Compound  Symmetry  Case  Functional  Result
Al2GaP2As  P3m1, no. 156  -  PET-OMat-S (machine-learned potential)  mean atomic volume 21.7 Å³/atom
TaW3S7Se  P3m1, no. 156  strained +1.5% in shear between [1-100] and [0001]  GFN1-xTB (tight binding)  electronic density of states near the Fermi level (within about 0.4 eV) 0.233 states/eV per atom; strain-induced change in total energy 0.081 meV/atom; shearing stress (τ) 0.113 GPa